{"compound": "gas-phase reaction Zn(C2H5)2 → ZnH(C2H5) + C2H4", "method": "PBE0-D3(BJ)", "ν‡ (magnitude of the imaginary frequency) [cm-1]": 772, "transition-state C–H bond length for the bond being broken [Å]": 1.673, "transition-state Zn–C bond length for the bond being broken [Å]": 2.099, "forming Zn-H bond distance at the TS [Å]": 1.663}